First-principles data

formula; symmetry; system; functional; result
SnHfGe2O7; C2; -; HSE06 hybrid DFT; "lattice constant a 7.201 Å; lattice constant b 8.766 Å; lattice constant c 4.859 Å"
NbPd3; P63/mmc; -; r2SCAN meta-GGA; "lattice constant a 5.509 Å; lattice constant c 4.656 Å; density 11.19 g/cm³; mean distance to the nearest neighbour 2.738 Å; mean distance from Nb to its 12 nearest neighbours 2.783 Å"
ordered Cu2ZnSnTe0.5S2.5Se; No. 1; long dopant–dopant distance; HSE06 hybrid DFT; "lattice constant a 7.935 Å; lattice constant b 10.47 Å; lattice constant c 10.49 Å; shortest distance between the two Te atoms 5.582 Å"
Ca3InNSb2; Immm; Ge substituting for Sb, 1 in 10; r2SCAN meta-GGA; "lattice constant a 4.596 Å; lattice constant b 4.727 Å; lattice constant c 15.89 Å; mean distance from the doped site to its 9 nearest neighbours 3.180 Å; change in volume per atom -0.649 %"
KPbP; No. 186; substitutional C impurity at the P site (C(P)), x_C = 12.5%; r2SCAN meta-GGA; "lattice constant a 4.135 Å; lattice constant c 12.36 Å; mean distance from the doped site to its 3 nearest neighbours 2.429 Å; change in volume per atom -2.850 %"
TaSn2S4Se2; C2/m; -; r2SCAN+D3(BJ); "lattice constant a 13.69 Å; lattice constant b 3.592 Å; lattice constant c 8.845 Å; density 5.533 g/cm³; mean distance to the nearest neighbour 2.534 Å; β of the conventional cell 103.5 °"
AuSnAs; No. 5; -; r2SCAN meta-GGA; "lattice constant a 7.836 Å; lattice constant b 6.534 Å; lattice constant c 6.646 Å; density 8.578 g/cm³; mean distance to the nearest neighbour 2.554 Å; β of the conventional cell 117.3 °"
LaYGe3; No. 63; -; r2SCAN meta-GGA; "lattice constant a 4.377 Å; lattice constant b 26.91 Å; lattice constant c 4.012 Å; density 6.264 g/cm³; mean distance to the nearest neighbour 2.769 Å; shortest distance between two atoms 2.494 Å"
ordered Cd0.125Zn0.875S; No. 6; substitutional Cl impurity at the S site (Cl(S)) (site 6 of 8), site fraction 1/16; r2SCAN meta-GGA; "lattice constant a 6.682 Å; lattice constant b 3.856 Å; lattice constant c 12.81 Å; mean distance from the doped site to its 4 nearest neighbours 2.557 Å; change in volume per atom 1.763 %"
Cu3Au-type MnPt3; -; substitutional Zn impurity at the Pt site (Zn(Pt)), site fraction 1/24; r2SCAN meta-GGA; "lattice constant a 3.904 Å; mean distance from the doped site to its 12 nearest neighbours 2.742 Å; change in volume per atom -0.274 %"
K2UO4; No. 139; substitutional Pu impurity at the U site (Pu(U)), site fraction 1/5; GGA-PBEsol; "lattice constant a 4.311 Å; lattice constant c 13.14 Å; mean distance from the doped site to its 6 nearest neighbours 2.060 Å; change in volume per atom -0.559 %"
Ta2Nb2CN3; No. 164; -; r2SCAN meta-GGA; "lattice constant a 3.113 Å; lattice constant c 10.52 Å"